First-principles data

With harmonic transition-state theory on optB88-vdW//rev-vdW-DF2, we obtain for the reaction Ru(cymene)(chd)* → Ru(chd)* + cymene* on Ru(0001) precovered with 5.0 H per nm² (1.59 nm² cell, chd: 1,3-cyclohexadiene, cymene: p-cymene) (remark: the same calculation in rev-vdW-DF2 missed its lab check on clean surfaces' barriers; the search may have missed a lower arrangement of the layer; DFT didn't follow the whole path; may be too fast, as any rise to the separated fragments isn't counted) a log₁₀ of the forward rate constant kf (s⁻¹) at 200 °C of 2.8, a log₁₀ of the forward rate constant kf (s⁻¹) at 300 °C of 4.6 and a log₁₀ of the forward rate constant kf (s⁻¹) at 400 °C of 5.8. Calculations on Ir–acac bond scission in Ir(acac)(CO)₂* yielding Ir(CO)₂* + acac* on Ir(211) precovered by 5.5 H per nm² (1.82 nm² cell, acac: acetylacetonate) with harmonic transition-state theory on r2SCAN+rVV10//rev-vdW-DF2 (remark: the same calculation in rev-vdW-DF2 missed its lab check on clean surfaces' barriers; an adsorbed state may be short-lived; may be too fast, as any rise to the separated fragments isn't counted) yield a log₁₀ of the forward rate constant kf (s⁻¹) at 200 °C of 10.2, a log₁₀ of the forward rate constant kf (s⁻¹) at 300 °C of 10.8 and a log₁₀ of the forward rate constant kf (s⁻¹) at 400 °C of 11.2.